Computed values

We ran PBEsol+DMFT on FeIr3 (#123) and found that its maximum dynamically screened moment of a d shell in the paramagnetic state is 0.882 Bohr magnetons and its maximum short-time (τ = 0) d-shell moment is 2.059 Bohr magnetons.

When the (110) facet of TiNbMoZn (#99) (6.9 Å film) is calculated with r²SCAN, the work function Φ is 4.58 eV.

We ran HSE06 on a neutral palladium antisite on the aluminum site in BaPdZnAl (#160) (32-atom cell) and found that its electronic density of states near the Fermi level (within about 0.4 eV) is 0.550 states/eV per atom.

We ran PET-OMAD-S (machine-learned potential) on Mg6La2Ge3 (#189) and found that its mean atomic volume is 23.0 Å³/atom.

We ran GGA-PBEsol on Fe2PdNi5 (#55) and found that its formation energy per atom is -0.06 eV/atom.

When the (100) facet of BeHg3S4 (#121) (8.4 Å film) is calculated with HSE06, the electron affinity (EA) is 5.06 eV.

When Sb substituting for Mg in BaMgSiS4 (P21/m) (1 in 4) is calculated with DD-r2SCANH, the calculated ε(lowest unoccupied) − ε(highest occupied) is 2.190 eV, the net magnetic moment of the simulation cell (spin only) is 1 Bohr magnetons and the maximum site-projected spin moment is 0.367 Bohr magnetons.

When a (100) slab of Ti2In5 (about 10 Å thick, with Zn for the outermost In) is calculated with HSE12s, the calculated VBM–CBM gap is 0.00 eV.

When ScTiNi5Pd (#123) is calculated with MACE-MPA-0 (machine-learned potential), the mean atomic volume is 12.9 Å³/atom.

When Pd3Ag2Al (#12) is calculated with r2SCAN+D3(BJ)+SOC, the electronic density of states near the Fermi level (within about 0.4 eV) is 0.254 states/eV per atom.

We ran rVV10 on 1T-SnS2 and found that its hole effective mass (harmonic mean over directions) is 0.639 m_0.

When Cs2SnBrI3 (#71) is calculated with AM05, the CBM effective mass is 0.16 m_0.

We ran GGA-PBEsol on a neutral indium antisite on the titanium site in Ti3In (#221) (32-atom cell, In-rich) and found that its defect formation enthalpy ΔH_f is 0.06 eV.

We ran MS0 on a neutral tin monovacancy (site 2 of 2) in HfSn3O8 (#71) (24-atom cell) and found that its calculated largest spacing between adjacent energy levels near the Fermi level is 0.598 eV and its calculated ε(lowest unoccupied) − ε(highest occupied) is 0.498 eV.

When MgLaZnIn (F-43m) is calculated with HSEsol, the calculated VBM–CBM gap is 0.00 eV.

We ran GGA-PBEsol on MnFe3Ni2 (#12) (remark: doubtful) and found that its electronic density of states near the Fermi level (within about 0.4 eV) is 1.091 states/eV per atom, its spin polarisation near the Fermi level is -2.17 %, its Voigt–Reuss–Hill shear modulus is 116.2 GPa, its Hill-averaged Young's modulus is 292.1 GPa, its maximum site-projected spin moment is 2.197 Bohr magnetons and its ν (Hill average) is 0.256.